When Al$_5$Cd in Pmma, no. 51 is calculated with rev-vdW-DF2, the density of electronic states g(E) within roughly 0.4 eV on either side of the Fermi level is 0.381 states/eV per atom.

When Ni$_{12}$Ag$_3$Sn in P4/mmm, no. 123 is calculated with optB88-vdW, the density of electronic states g(E) within roughly 0.4 eV on either side of the Fermi level is 1.361 states/eV per atom, the near-E$_F$ spin polarization is -39.75 % and the highest spin magnetic moment among all atomic sites is 0.524 μB.

We ran PBEsol on ordered ZrSiTe$_{0.5}$Se$_{0.25}$S$_{0.25}$ in Ama2, no. 40 and found that its density of electronic states g(E) within roughly 0.4 eV on either side of the Fermi level is 0.194 states/eV per atom and its relative energy vs. I4mm ordering is 2.201 meV/atom.

When ordered HfZr$_{0.25}$Ti$_{0.75}$O in Cm, no. 8 (-0.8% biaxial strain in the (010) plane) is calculated with TM, the density of electronic states g(E) within roughly 0.4 eV on either side of the Fermi level is 0.336 states/eV per atom.

We ran HSE06 on ordered Hf$_{0.5}$Ti$_{0.5}$Cr$_2$ in Pmma, no. 51 and found that its density of electronic states g(E) within roughly 0.4 eV on either side of the Fermi level is 0.432 states/eV per atom.

We ran TM on BiInSb$_2$Te$_6$ in C2, no. 5 (C2 order with 58% unlike pairs) and found that its density of electronic states g(E) within roughly 0.4 eV on either side of the Fermi level is 0.452 states/eV per atom.

We ran r2SCAN on LiNi$_5$ in R32, no. 155 (no spin) and found that its density of electronic states g(E) within roughly 0.4 eV on either side of the Fermi level is 1.863 states/eV per atom.

We ran LDA on TaTi5Fe4Cu2 in I4/mmm (remark: doubtful: the average over energy may be far from the value at the Fermi level itself, and can even change the other way) and found that its density of electronic states g(E) within roughly 0.4 eV on either side of the Fermi level is 0.971 states/eV per atom.

When Ti$_2$Co$_4$CuRh in P4/mmm, no. 123 (at 7.5 GPa) is calculated with PBEsol, the density of electronic states g(E) within roughly 0.4 eV on either side of the Fermi level is 1.013 states/eV per atom, the near-E$_F$ spin polarization is -17.79 % and the highest spin magnetic moment among all atomic sites is 0.582 μB.

We ran r2SCAN on TaV$_3$Pd$_4$ in Fmm2, no. 42 and found that its density of electronic states g(E) within roughly 0.4 eV on either side of the Fermi level is 0.849 states/eV per atom.

We ran SOGGA on Zr$_4$ZnCdN in P$\bar{1}$, no. 2 (on the lattice of Zr4ZnCdO) and found that its density of electronic states g(E) within roughly 0.4 eV on either side of the Fermi level is 0.779 states/eV per atom.

When Cu6GeO8 in Fm-3m (at 6 GPa) is calculated with PBEsol, the density of electronic states g(E) within roughly 0.4 eV on either side of the Fermi level is 0.420 states/eV per atom.